Simulation summary

1. Si(110), with one H on each top Si atom, band of the umbrella of CH3 bonded to Si (3 modes per cell) at the reacting site after the step Si-H* + SiMe3(NMe2) → Si-SiMe3* + HNMe2, 1.3 nm² cell: rev-vdW-DF2 (remark: not checked against measurements; the product may have lower forms) surface-normal component of the infrared intensity per cell 3.3 km/mol
2. a-SiO<sub>2</sub> terminated by OH at an areal density of 4.1 nm⁻², band of the rock of CH3 bonded to C (the 2nd highest in wavenumber of 3 such; 3 modes per cell) at the reacting site before the step O-H* + O-Hf(NEtMe)3* → (O)2Hf(NEtMe)2* + HNEtMe (earlier: Hf(NEtMe)4 binds at O-H and loses NEtMe as HNEtMe), in-plane cell area of 1.5 nm²: r2SCAN+rVV10 (remark: not checked against measurements; one small patch, and a learned potential made the glass) surface-normal component of the infrared intensity per cell 37 km/mol